{"compound": "Ge1 Si9 Sn2", "space_group": "P3m1, #156", "system": "neutral Si vacancy (site 3 of 9), 48-atom cell", "method": "PBEsol", "average DOS within approximately ±0.4 eV of the Fermi level [states/eV per atom]": 0.188}
{"compound": "Pd7 Sn1", "space_group": "Fm-3m, #225", "system": "Sb-on-Sn substitution, 1 in 4", "method": "LAK", "average DOS within approximately ±0.4 eV of the Fermi level [states/eV per atom]": 1.042}
{"compound": "Au4 Ga3 In1 Sr2", "space_group": "P-4m2, #115", "system": "neutral Au self-interstitial, 30-atom cell", "method": "PBEsol", "average DOS within approximately ±0.4 eV of the Fermi level [states/eV per atom]": 0.410}
{"compound": "hexagonal NbB₂", "method": "vdW-DF3-opt2", "average DOS within approximately ±0.4 eV of the Fermi level [states/eV per atom]": 0.335}
{"compound": "Si4 Y3", "space_group": "Cmcm, #63", "method": "r²SCAN", "average DOS within approximately ±0.4 eV of the Fermi level [states/eV per atom]": 0.337}
{"compound": "Sn1 Ti3", "space_group": "Pm-3m, #221", "method": "MS-PBEl", "average DOS within approximately ±0.4 eV of the Fermi level [states/eV per atom]": 1.380}
{"compound": "Sr2Pd4GeBi3", "space_group": "P-4m2", "method": "MS-B86bl", "average DOS within approximately ±0.4 eV of the Fermi level [states/eV per atom]": 0.494}
{"compound": "As3 In5 N2", "space_group": "Cm, #8", "system": "S-on-N substitution, 1 in 6", "method": "MS-PBEl", "average DOS within approximately ±0.4 eV of the Fermi level [states/eV per atom]": 0.121}
{"compound": "Y8CN3", "space_group": "R-3m", "method": "HSE12s", "average DOS within approximately ±0.4 eV of the Fermi level [states/eV per atom]": 0.545}
{"compound": "Cl6 Cs2 Os1", "space_group": "Fm-3m, #225", "system": "neutral Cs vacancy, 36-atom cell", "method": "r²SCAN", "average DOS within approximately ±0.4 eV of the Fermi level [states/eV per atom]": 0.397, "spin polarization ratio near the Fermi energy [%]": -99.95, "net spin magnetic moment per cell [μ_B]": 9, "maximum site-projected spin moment [μ_B]": 1.688}
{"compound": "RuPtNi2Al4", "space_group": "P4/mmm", "method": "AM05", "average DOS within approximately ±0.4 eV of the Fermi level [states/eV per atom]": 0.389}
{"compound": "Y3Ag3Al8", "space_group": "C2/m", "system": "Ge substituting for Al (5-fold site), 1 in 16", "method": "HSE06", "average DOS within approximately ±0.4 eV of the Fermi level [states/eV per atom]": 0.320}
{"compound": "A15 V₃Ge", "space_group": "Pm-3n, #223", "system": "Si-on-vanadium substitution, 1 in 24", "method": "HISS", "remark": "doubtful: the cell isn't fully relaxed", "average DOS within approximately ±0.4 eV of the Fermi level [states/eV per atom]": 0.504}
{"compound": "In1 Pd2 Sb1", "space_group": "P-6m2, #187", "system": "Ga-on-In substitution, 1 in 8", "method": "PBEsol", "average DOS within approximately ±0.4 eV of the Fermi level [states/eV per atom]": 0.472}
{"compound": "Sc3RhGa3Si2", "space_group": "P31m", "system": "La substituting for Sc, 1 in 9", "method": "SOGGA", "average DOS within approximately ±0.4 eV of the Fermi level [states/eV per atom]": 0.352}
{"compound": "La1 Mg4 Zn1", "space_group": "Pmma, #51", "system": "neutral Mg vacancy (next to 2 La, 8 Mg and 2 Zn), 24-atom cell", "method": "optB86b-vdW", "average DOS within approximately ±0.4 eV of the Fermi level [states/eV per atom]": 0.657}